unsupported 5-cation-layer Hf0.5Zr0.5O2 (101) slab cleaved from the tetragonal P42/nmc phase, indexed on a 3.6 × 3.6 × 5.2 Å cell, Hf and Zr in alternate planes, with 1 × (3 O replaced by 2 N) on each face per 45 Å² cell; one-shot HSE06 on r²SCAN+rVV10 orbitals and geometries (remark: not checked against measurements; it may have no barrier to the lower form; only metastable; the k-mesh can miss a band edge); electron affinity (from the bulk band edge, face with the higher vacuum level): 2.51 eV; electron affinity (from the bulk band edge, face with the lower vacuum level): 2.16 eV
vacuum-separated HfO2 (001) slab containing 6 cation layers and constructed from the monoclinic structure (space group P21/c), with 2 × (O replaced by NH) on each face per 26 Å² cell; HSE06 on r²SCAN+rVV10 geometries (remark: not checked against measurements; sensitive to the arrangement of H; the k-mesh can miss a band edge); electron affinity (from the bulk band edge, mean of both faces): 0.81 eV
unsupported (100) nanosheet comprising 6 cationic layers of orthorhombic Pca21-ZrO2, polar axis c, with 1 × (O replaced by 2 F) on each face per 26 Å² cell; one-shot HSE06 on r²SCAN+rVV10 orbitals and geometries (remark: not checked against measurements; the k-mesh can miss a band edge); electron affinity (from the bulk band edge, mean of both faces): 3.32 eV
free-standing brookite TiO2(100) slab with 6 cation layers, indexed on a 9.2 × 5.4 × 5.1 Å cell, with 1 HCl taken up on each face per 28 Å² cell; HSE06 on r²SCAN+rVV10 geometries (remark: not checked against measurements; sensitive to the arrangement of H; the k-mesh can miss a band edge); electron affinity (from the bulk band edge, mean of both faces): 5.42 eV